{"formula": "β-yttrium disilicate", "case": "Sn on the Y site (Sn_Y), 1 in 6", "xc": "MS1", "net spin magnetization integrated over the cell [μ_B]": 0.999, "highest spin magnetic moment among all atomic sites [μ_B]": 0.434}
{"formula": "21R-SiC", "sg": "R3m", "case": "Se substituting for Si (site 1 of 7), 14.3% Se", "xc": "GGA-PBEsol", "remark": "doubtful: the cell isn't fully relaxed", "net spin magnetization integrated over the cell [μ_B]": 0.151, "highest spin magnetic moment among all atomic sites [μ_B]": 0.074}
{"formula": "BaMgBiF", "sg": "P4/nmm", "case": "Fe substituting for Mg, 1 in 8", "xc": "SCAN+rVV10", "net spin magnetization integrated over the cell [μ_B]": 4, "highest spin magnetic moment among all atomic sites [μ_B]": 3.317}
{"formula": "epsilon-indium monoselenide", "case": "Co on the In site (Co_In) (site 2 of 2), 1 in 16", "xc": "rVV10", "net spin magnetization integrated over the cell [μ_B]": 2, "highest spin magnetic moment among all atomic sites [μ_B]": 1.827}
{"formula": "orthorhombic Ba2CaPd3O6", "sg": "Fmmm, orthorhombic", "case": "Sb on the Pd site (Sb_Pd) (site 2 of 2), 1 in 6", "xc": "GGA-PBEsol", "net spin magnetization integrated over the cell [μ_B]": 1, "highest spin magnetic moment among all atomic sites [μ_B]": 0.583}
{"formula": "rhombohedral PbCdSe2", "sg": "R3m, rhombohedral", "case": "Sb on the Se site (Sb_Se) (3-fold site), 1 in 14", "xc": "SCAN+rVV10", "net spin magnetization integrated over the cell [μ_B]": 1, "highest spin magnetic moment among all atomic sites [μ_B]": 0.222}
{"formula": "Zr2Ti2CrN5", "sg": "R3m", "case": "neutral Zr vacancy (site 2 of 2), 40-atom cell", "xc": "GGA-PBEsol", "remark": "doubtful", "net spin magnetization integrated over the cell [μ_B]": 8.386}
{"formula": "InGa4Al3N8", "sg": "Cm", "case": "neutral Al vacancy (site 2 of 3), 32-atom cell", "xc": "r²SCAN", "net spin magnetization integrated over the cell [μ_B]": 3, "highest spin magnetic moment among all atomic sites [μ_B]": 0.644}
{"formula": "monoclinic SrMnBi2", "sg": "C2, monoclinic", "case": "neutral missing Mn atom (v_Mn) (site 2 of 2), 32-atom cell", "xc": "vdW-DF2", "remark": "doubtful: the moment doesn't fit the electron count, so bands are partly filled on this k-mesh", "net spin magnetization integrated over the cell [μ_B]": 3.27, "highest spin magnetic moment among all atomic sites [μ_B]": 3.517}
{"formula": "orthorhombic LiAlSi2O6", "sg": "C222, orthorhombic", "case": "neutral native Al interstitial (Al_i), 40-atom cell", "xc": "r²SCAN", "net spin magnetization integrated over the cell [μ_B]": 1, "highest spin magnetic moment among all atomic sites [μ_B]": 0.058}
{"formula": "monoclinic InAl7P5As3", "sg": "Cm, monoclinic", "case": "neutral missing As atom (v_As) (site 2 of 3), 32-atom cell", "xc": "GGA-PBEsol", "remark": "doubtful", "net spin magnetization integrated over the cell [μ_B]": 0.112, "highest spin magnetic moment among all atomic sites [μ_B]": 0.014}
{"formula": "cubic Ba2ScAsO6", "sg": "Fm-3m, cubic", "case": "F on the O site (F_O), 1 in 24", "xc": "r2SCAN+rVV10", "net spin magnetization integrated over the cell [μ_B]": 1, "highest spin magnetic moment among all atomic sites [μ_B]": 0.189}